bare WC(0001), ending in W versus methylated amorphous SiO2 (a model of SiOCH), with 2.8 Si-CH3 and 1.4 OH per nm², initial uptake of bis(ethylcyclopentadienyl)ruthenium after the inhibitor aniline (100 Pa; a full layer wherever it stays), precursor gas at 10 Pa
functional: transition-state theory on rev-vdW-DF2//r2SCAN+rVV10 (no better than guessing on published processes)
remark: this method missed its lab check on sticking probabilities; first steps on ideal surfaces, not a film's selectivity; one patch of a glass that a learned potential made; the slab may have a lower form; this approach missed its lab check on selectivity; uptake on SiOCH is rough; uptake on WC(0001) may be too high
decades of uptake selectivity, WC(0001) over SiOCH, at 250 °C: 8.2
decades of uptake selectivity, WC(0001) over SiOCH, at 350 °C: 6.2